Computed values

Compound, Symmetry, System, Theory, Result
MnFe2Ni, P3m1, -, r2SCAN meta-GGA, formation energy 0.12 eV per atom
Hf2Ge, I4/mcm, "Ba_Hf defect, 1 in 16", PET-OMat-S (machine-learned potential), substitution energy 3.91 eV